Computed values

According to HSE, the (010) surface of Ni3AgSn2Sb (space group Cm) (4.1 Å film) has a work function φ of 4.46 eV. According to r²SCAN, the (1 0 0) facet of nickel tin telluride (Ni6SnTe2) (space group I4mm) (t_film = 3.7 Å) has a work function φ of 4.52 eV. At the N12 level, the (10-10) surface of MoIr3 (space group P63/mmc) (14.2 Å film) shows a work function φ of 4.60 eV. At the GGA-PBEsol level, the (100) surface of Au5Zn2Ga2 (space group C2/m) (13.8 Å film) shows a work function φ of 4.53 eV. At the DFT-LDA level, the (1 0 1) facet of intermetallic Ba9In4 (space group I4/m) (t_film = 16.2 Å) shows a work function φ of 0.83 eV. At the r²SCAN+D3(BJ)-ATM+SOC level, the (1 0 0) facet of intermetallic HfZrAg (space group I4mm) (t_film = 4.8 Å) shows a work function φ of 3.62 eV. According to HSE03, a (101) film of Mn3N2 (about 11 Å thick, with Co for the outermost Mn) (remark: doubtful: this k-mesh is coarse for a metal) has a work function φ of 4.42 eV. According to r²SCAN+rVV10+SOC, the (0 1 0) facet of Sc6As5Se (space group C2/m) (t_film = 5.7 Å) has a work function φ of 4.03 eV. At the GGA-PBEsol level, the (11-20) facet of cobalt platinum nickel silicide (CoPtNiSi3) (space group R3m) (t_film = 3.7 Å) (remark: doubtful: the cells may differ in a second way, such as a distortion that only some of them made, so their differences needn't come from the stated change) shows a work function φ of 4.86 eV. According to rSCAN, the (001) surface of VSn (space group I4/mmm) (14.8 Å film) has a work function φ of 4.52 eV. At the HSE level, the (1 0 0) facet of intermetallic CoPt4Ni4 (space group I4/mmm) (t_film = 7.9 Å) shows a work function φ of 4.44 eV. According to optB88-vdW, the (1 0 0) facet of intermetallic Ba3AuAg3 (space group C2/m) (t_film = 11.2 Å) has a work function φ of 2.61 eV. At the GGA-PBEsol level, the (1 0 1) facet of ordered Hf2Ge0.5Si0.5 (space group P4/mcc) (t_film = 10.2 Å) shows a work function φ of 3.58 eV. At the r²SCAN+SOC level, the (1 0 0) facet of intermetallic Pd3In (space group Pmmn) (t_film = 6.9 Å) shows a work function φ of 4.71 eV. At the HSE level, the (1 0 0) facet of intermetallic SrCa5Zn6 (space group Cmmm) (t_film = 7.8 Å) shows a work function φ of 3.10 eV. At the GGA-PBEsol level, the (1 0 0) facet of intermetallic VNi5 (space group Cmmm) (t_film = 5.2 Å) shows a work function φ of 4.85 eV. At the HSE03 level, the (11-20) surface of CrTiHfN3 (space group P3m1) (9.2 Å film) (remark: not the ground state; doubtful: this k-mesh is coarse for a metal) shows a work function φ of 3.08 eV. At the GGA-PBEsol level, the (1 0 0) facet of intermetallic TaMo (space group P4/nmm) (t_film = 9.6 Å) shows a work function φ of 4.00 eV. At the r²SCAN level, the (1 0 0) facet of titanium platinum oxide (TiPtO4) (space group I41md) (t_film = 9.7 Å) shows a work function φ of 6.93 eV. According to GGA-PBEsol, the (1 1 0) facet of intermetallic W5Ir4Ni (space group P4/mmm) (t_film = 3.9 Å) has a work function φ of 4.62 eV. At the r²SCAN level, the (0 0 1) facet of hafnium nickel carbide (Hf2NiC) (space group Cmcm) (t_film = 10.1 Å) shows a work function φ of 3.70 eV. According to WC, the (1 1 0) facet of intermetallic CoNi2Sn4 (space group C2/m) (t_film = 7.6 Å) has a work function φ of 4.33 eV. At the DFT-LDA level, the (001) surface of MoGe2O6 (space group C2/c) (10.6 Å film) (remark: doubtful: the run may have ended in a false, metastable or unconverged electronic or spin state) shows a work function φ of 5.17 eV. According to HSE, the (100) surface of ZrCoSi (space group Pnma) (12.8 Å film) has a work function φ of 4.78 eV.